Simulation summary

[r2SCAN+rVV10//rev-vdW-DF2] elementary step CH3CCH2* → CH2CCH2* + H* on the N-terminated (10-11) surface of ε-phase TaN (remark: the same calculation in rev-vdW-DF2 missed its lab check): activation energy from the adsorbed reactant = 0.39 eV
[RPBE//rev-vdW-DF2] cleavage of bromine from surface-bound SiHBr3, with SiHBr2 and Br both staying adsorbed, on tetragonal WSi2(112) terminated by silicon (remark: the reactant is unbound in this method, so this means little): activation energy from the adsorbed reactant = 0.52 eV
[DFT-HSE06] Si dangling bond (backed by two Ge and one O) with added SH near the interface of HfO2/SiO2 on Si0.75Ge0.25(001) strained to Si, Si0.75Ge0.25 side of interface 4, the lower (001) face of Si0.75Ge0.25 against SiO2, 0.4 Å in (remark: one site in one model; the site was built around H, so may be tight; a lower structure may be missing; not checked against measurements): SH binding energy (positive = bound) vs. the free radical, charge state 0 before and after = 3.46 eV, binding energy (positive if bound) relative to a free SH radical (Fermi level at the VBM of Si0.75Ge0.25) = 3.46 eV, binding energy (positive if bound) relative to a free SH radical (Fermi level at mid-gap of Si0.75Ge0.25) = 3.46 eV, binding energy (positive if bound) relative to a free SH radical (Fermi level at the CBM of Si0.75Ge0.25) = 3.24 eV
[transition-state theory on ωB97M-V//r2SCAN+rVV10] amorphous Ta2O5 with 4.7 OH per nm², carrying the product of MoCl5 → MoCl4* + Cl* (with one of the surface's O pulled off it and onto the Mo in the product's settled form), H2 adsorbed, 1.27 nm² cell (remark: not checked against measurements; one patch of a glass that a learned potential made; the precursor's own reaction is doubtful; the reference surface relaxed to a lower form; the slab has a lower form): Arrhenius activation energy for molecular desorption (250 °C) = 0.02 eV, common logarithm of k_des in s⁻¹ for the molecularly adsorbed species leaving intact at 150 °C = 12.3, common logarithm of k_des in s⁻¹ for the molecularly adsorbed species leaving intact at 250 °C = 12.4, common logarithm of k_des in s⁻¹ for the molecularly adsorbed species leaving intact at 350 °C = 12.4, common logarithm of k_des in s⁻¹ for the molecularly adsorbed species leaving intact at 450 °C = 12.4
[B2GP-PLYP-D3(BJ)//ωB97X-D3(BJ)] gaseous Ru(CO)2(PMe3), name: dicarbonyl(trimethylphosphine)ruthenium: relative electronic energy of the triplet (singlet = 0) = 0.59 eV
[ωB97M-V//ωB97X-D3(BJ)] gas-phase ion-pair formation e⁻ + CuCl(PMe3) → Cu(PMe3)⁺ + Cl⁻ + e⁻ (remark: not checked against measurements): thermochemical onset at 0 K = 6.63 eV
[harmonic transition-state theory on RPBE//rev-vdW-DF2] the reaction HCHO* → CH2* + O* on Si-terminated PtSi(011) (axes b < a < c) (remark: the surface itself rearranges): log10 kb (s⁻¹ per site, unit coverages) at 300 °C = 7.2
[transition-state theory on r2SCAN+rVV10] amorphous-phase Al2O3, reaction Al-O + CH3OH → Al-OCH3 + H-O of one molecule with one Al-O bond, one typical site with d(Al–O) = 1.81 Å, CN(attacked Al) = 4 O, CN(leaving O) = 4 Al, ∠Al–O–Al = 105°, 106° and 109° to this bond (remark: not checked against measurements; a learned potential made the glass; other bonds change too; may be several orders of magnitude too high; the search is unsure in glasses with a metal; includes the molecule's move from another atom, where it may react more easily; a higher saddle may lie on the way; no tunnelling or back reaction): log10 of the first-order rate constant in s⁻¹ at 25 °C for a molecule adjacent to the bond = -10.4